Simulation summary

crystal & space group & theory & result \\
\hline
orthorhombic LaGaOS$_2$ & Pca2$_1$ & r²SCAN & rms displacement at 298 K (La, a) 0.074 Å; rms displacement at 298 K (La, b) 0.084 Å; rms displacement at 298 K (La, c) 0.074 Å; rms displacement at 298 K (Ga, a) 0.099 Å; rms displacement at 298 K (Ga, b) 0.084 Å; rms displacement at 298 K (Ga, c) 0.094 Å \\
rhombohedral Sr$_6$CaHf(BO$_3$)$_6$ & R$\bar{3}$ & r²SCAN & strongest Raman line 294 cm-1; strongest Raman line percent of area 15; strongest Raman line efficiency 18 ×10⁻⁹ per cm per sr; total Raman efficiency 120 ×10⁻⁹ per cm per sr; mean electronic permittivity 3.04 \\